Simulation summary

Formula; Case; Functional; Remark; Result
decomposition of adsorbed SiH₂Br to adsorbed SiHBr and adsorbed H on silicon-terminated HfSi(210) (indexed with b < c < a); -; rev-vdW-DF2; not checked against measurements; reaction energy relative to isolated adsorbed species, without coadsorbate interactions 0.05 eV
α-cristobalite SiO2(101) with 4.9 single silanols per nm²; "reaction O-Ti(C5H5)(NMe2)2* + O3 → O-Ti(NMe2)2(C5H5O3)* (oxidant's insertion; following O-H* + TiCp(NMe2)3 → O-Ti(C5H5)(NMe2)2* + HNMe2; the grafted Ti is bonded to one O of the surface), 1.63 nm² cell"; RPBE//r2SCAN+rVV10; not checked against measurements; "reaction energy from separated reactants to product -0.17 eV; reaction energy for the lowest-energy site found, from separated reactants to product -0.50 eV"
bare (110) surface of rutile GeO₂; "etch step *OH + *OH → *O + H2O(g) (H2O forming from OH and a neighbouring OH; once the site has reacted with 2 HF), computational cell spanning 1.07 nm² in the surface plane"; rev-vdW-DF2//r2SCAN+rVV10; "not checked against measurements; sensitive to the slab's thickness; the initial surface may have a lower form"; "reaction energy to separated products 3.02 eV; reaction energy to the adsorbed final state, before desorption 1.23 eV"
elementary step Si₃H₈* → SiH₃SiH₂* + SiH₃* on CoSi(100) (Co/Si termination) precovered with 1.3 N,N'-diisopropylacetamidinate per nm²; 1.56 nm² cell, iPr-amd: N,N'-diisopropylacetamidinate; r2SCAN+rVV10//rev-vdW-DF2; "not checked against measurements; an adsorbate has partly split; an adsorbed state may be short-lived; it may split as it lands; the slab's lower magnetic state isn't used"; reaction energy relative to isolated adsorbed species, without coadsorbate interactions -0.95 eV
surface reaction NH₃(ads) + Cl(ads) → NH₂(ads) + HCl(ads) on Ru(0001) bearing 5.9 preadsorbed Cl per nm²; 1.02 nm² of surface per periodic cell; optB88-vdW//rev-vdW-DF2; not checked against measurements; reaction energy relative to isolated adsorbed species, without coadsorbate interactions 1.49 eV
4H-SiC(0001̄):F (1 F per top C); etch step (*Si)3CF + HF(g) → (*Si)2CHF + *SiF (HF breaking the C-Si back bond), computational cell spanning 0.98 nm² in the surface plane; rev-vdW-DF2//r2SCAN+rVV10; "not checked against measurements; on the hexagonally stacked one of this polytype's two terraces; other bonds change too"; product energy relative to the separated reactants 2.28 eV
hydroxylated rutile SnO₂(110) with 4.7 terminal OH and 4.7 bridging OH per nm²; "reaction O-H* + O-Sn(OH)3* → (O)2Sn(OH)2* + H2O (condensation; following O-H* + SnCl4 → O-SnCl3* + HCl and then O-SnCl3* + H2O → O-SnCl2(OH)* + HCl and then O-SnCl2(OH)* + H2O → O-SnCl(OH)2* + HCl and then O-SnCl(OH)2* + H2O → O-Sn(OH)3* + HCl; the grafted Sn is bonded to one O and one OH of the surface), cell cross-section 1.29 nm² parallel to the surface"; rev-vdW-DF2//r2SCAN+rVV10; "not checked against measurements; sensitive to the slab's thickness"; "reaction energy to the separated products 1.06 eV; energy change of reaction to the separated products at the most favorable site identified 0.79 eV; surface reaction energy excluding product desorption 0.00 eV; product desorption energy 1.06 eV"
otherwise H-covered Ge(001) with a (2×1) reconstruction; "reaction Ga(C2H5)2* → GaH(C2H5)* + C2H4(g) (β-hydride elimination; the group's β H atom goes to the Ga atom that bore the alkyl) at the two atoms of one dimer (Ge-Ga(C2H5)2 and Ge-H), cell cross-section 2.56 nm² parallel to the surface"; ωB97M-V//r2SCAN+rVV10; not checked against measurements; "reaction energy to the separated products 1.47 eV; surface reaction energy excluding product desorption 0.88 eV; product desorption energy 0.60 eV"
CHCHC* → CHC* + CH* over CsCl-type RuSi(110) terminated by Ru and Si, Si precoverage 14.4 nm⁻²; 0.97 nm² of surface per periodic cell; rev-vdW-DF2; "not checked against measurements; the surface itself rearranges; an adsorbed state may be short-lived; the products may have a lower form, or attract"; reaction energy relative to isolated adsorbed species, without coadsorbate interactions 0.00 eV
SiI₂N(CH₃)₂* → N(CH₃)₂* + SiI₂* on the Mo/Si-terminated tetragonal MoSi₂(110) surface; -; rev-vdW-DF2; "not checked against measurements; an adsorbate has partly split"; reaction energy relative to isolated adsorbed species, without coadsorbate interactions 0.42 eV
HCOOH* → CHOH* + O* on Pt(111); -; rev-vdW-DF2; not checked against measurements; reaction energy relative to isolated adsorbed species, without coadsorbate interactions 0.72 eV
dimerized Si₀.₅Ge₀.₅(100)-(2×1) with all dimer atoms singly capped by hydrogen; etch step (*GeH)(*Si)2SiH + Cl2(g) → (*Si)2SiHCl + *GeHCl (Cl2 breaking the Si-Ge dimer bond), reacting Si initially bonded to H (1.49 Å), Si (2.35 Å), Si (2.36 Å) and Ge (2.46 Å), breaking the 2.46 Å bond, cell area 1.22 nm²; HSE06-D3(BJ)//r2SCAN+rVV10 with a ωB97M-V cluster correction; "not checked against measurements; one random arrangement of the alloy; the molecule's second half may instead land elsewhere or escape"; product energy relative to the separated reactants -3.31 eV
CHCC(O)CHCHCC* → CHCCCHCHCC* + O* on Rh(100); -; r2SCAN+rVV10//rev-vdW-DF2; not checked against measurements; reaction energy relative to isolated adsorbed species, without coadsorbate interactions -0.38 eV
bond-breaking step that turns adsorbed CH₂CCHCO into adsorbed CHCCHCO plus hydrogen adatom on Al/Ru-terminated RuAl(110); -; RPBE//rev-vdW-DF2; not checked against measurements; reaction energy relative to isolated adsorbed species, without coadsorbate interactions -0.58 eV
SiH₄* → SiH₃* + H* on Mo(321) precovered with 6.3 I/nm²; 1.11 nm² of surface per periodic cell; optB88-vdW//rev-vdW-DF2; "not checked against measurements; an adsorbed state may be short-lived; it may split as it lands"; reaction energy relative to isolated adsorbed species, without coadsorbate interactions -1.00 eV
(110)-oriented silicon in which every top surface atom carries one H atom; "etch step (*Si)SiF3 → *SiF + SiF2(g) (SiF2 leaving; once the site has reacted with 2 HF), computational cell spanning 1.25 nm² in the surface plane"; HSE06-D3(BJ)//r2SCAN+rVV10 with a CCSD(T) cluster correction; "not checked against measurements; may include the relief of strain in an etched pit"; reaction energy to the adsorbed final state, before desorption 0.62 eV